Computed values

an O monovacancy close to the am-Al2O3/beta-Ga2O3(-201) heterointerface (distance to interface 2 = 1.9 Å, in a-Al2O3, Al coordination number 3) was studied in HISS (remark: one site in one model; shallow levels aren't counted; a lower structure may be missing), where its stable charge across the gap of β-Ga2O3 equals 2 e.